Computed values

formula & case & theory & remark & Rice-Wang ΔW_sep per solute, most favorable free-surface site on either side of the fracture (< 0 embrittling) [eV] \\
\hline
Cl-decorated bcc Mo Σ3(110) twist GB & area per solute atom of 0.84 nm² & PBEsol & only its sign in r2SCAN was checked against measurements & -5.20 \\